According to GAM, zinc tin antimonide in I-42d has a volume of 34.6 Å³/atom.

According to hybrid DFT (HSE06), RaTiO3 in Pm-3m (in the RaHfO3 lattice) has a calculated smallest direct gap of 2.814 eV.